DFT results

The reaction CCl4(g) → CCl3* + Cl* (dissociative adsorption; CCl3 goes to the As atom and Cl to the Ga atom) at two bonded surface atoms (bare Ga and bare As) on clean GaAs (110) facet (1.35 nm² simulation cell) was studied in rev-vdW-DF2//r2SCAN+rVV10 (remark: not checked against measurements), where its adsorption energy before reaction (negative if bound) equals -0.38 eV and its reaction energy ΔE, separated reactants → product equals -1.88 eV.